Simulation summary

[HSEsol] Be6Ga8AlSi6B3N24 (P1): calculated band gap with SOC = 5.90 eV, mass per unit volume = 4.62 g/cm3, decomposition energy (negative if stable) = 80 meV per atom
[r2SCAN+rVV10] Mo3Ir3Ga (P6_3/m): calculated E_g = 0.0 eV
[DFT-r2SCAN] TlMg7RhSn15O40 (Pm): mass per unit volume = 5.73 g/cm3, decomposition energy (negative if stable) = 84 meV per atom, cohesive energy = 4.80 eV/atom
[DFT-r2SCAN] LiAg3Ta4O12 (R3), neutral O monovacancy, O-rich: defect formation enthalpy ΔH_f = 4.9 eV
[DFT-r2SCAN] SrLaCuGaO5 (Cm): mass per unit volume = 5.99 g/cm3, decomposition energy (negative if stable) = 10 meV per atom, cohesive energy = 5.47 eV/atom
[DFT-r2SCAN] ZrIr2Zn (Cmcm): mass per unit volume = 14.44 g/cm3, decomposition energy (negative if stable) = 38 meV per atom, cohesive energy = 6.05 eV/atom, D(E_F) = 0.42 per eV per atom
[DFT-r2SCAN] Cu2NiSi (P2_1/m): modulus of rigidity (G) = 50 GPa, elastic modulus (E) = 138 GPa
[DFT-r2SCAN] Ti2V3Ru2Cd3 (P4/mmm) (remark: the magnetic order is undecided): magnetization M = 0.0 μB per atom